DFT results

Ta6C3N [R3], (01-12) surface by r²SCAN+rVV10 → E_surf 3.0 J m⁻²
cubic PbPo (lead polonide) [#225], (210) surface plane by r²SCAN+rVV10 → E_surf 0.4 J m⁻²
(101̄4) trigonal Fe₂Co₃Ga surface [#164] by r2SCAN → E_surf 2.4 J m⁻²
Ag2HgSnTeS3 [Cm], (110) surface by r2SCAN → E_surf 0.3 J m⁻²
(201) tetragonal Co₄Be₃B surface [#123] by PBEsol → E_surf 3.2 J m⁻²
(111) cubic Nb₁₁W₅ surface [#221] by r2SCAN → E_surf 2.9 J m⁻²
(011) triclinic Ag₂CdSiSe₃S surface [#1] by r2SCAN → E_surf 0.3 J m⁻²
(0001) rhombohedral SnSiO₃ surface [#148] by r²SCAN+rVV10 → E_surf 0.1 J m⁻²
(100) tetragonal AuPb₂Sn surface [#121] by r²SCAN+rVV10 → E_surf 0.6 J m⁻²
(112) orthorhombic CaAu₂ surface [#74] by r²SCAN+rVV10 → E_surf 1.0 J m⁻²
TmNiSi2 [Cmcm], (131) surface, no spin by r2SCAN → E_surf 1.5 J m⁻²
(110) tetragonal Sr₂CoO₄ surface [#139] by r2SCAN → E_surf 0.9 J m⁻²
rhombohedral RbRuF₆ (rubidium hexafluororuthenate(V)) [#166], (011̄2) surface plane by r2SCAN → E_surf 0.1 J m⁻²
(11̄0) triclinic MoSb₂O₆ surface [#2] by r²SCAN+rVV10 → E_surf 0.5 J m⁻²
(001) B-diniobium pentoxide surface by r2SCAN → E_surf 0.9 J m⁻²
(221) cubic BaZn surface [#221] by r2SCAN (remark: perhaps lowered by a distortion) → E_surf 0.5 J m⁻²
(104̄) monoclinic Y₂RuO₆ surface [#14] by r2SCAN → E_surf 0.7 J m⁻²
(011̄) triclinic Cu₂ZnSiTe₂Se₂ surface [#1] by r2SCAN → E_surf 0.4 J m⁻²
(130) monoclinic Ag₂ZnBr₂Cl₂ surface [#5] by r²SCAN+rVV10 → E_surf 0.3 J m⁻²
(100) orthorhombic Dy₆Ni₂Ga surface [#71], spin-restricted by r2SCAN → E_surf 1.2 J m⁻²
cubic CaSe (calcium monoselenide) [#216], (331) surface plane by r²SCAN+rVV10 (remark: may be polar) → E_surf 0.8 J m⁻²
(101̄0) Zr₂AlN MAX phase surface by r2SCAN → E_surf 1.6 J m⁻²
(112̄0) trigonal VFe₄Co surface [#156] by r2SCAN → E_surf 2.5 J m⁻²
(113) monoclinic Fe₃Pd₈ surface [#12] by r2SCAN → E_surf 1.6 J m⁻²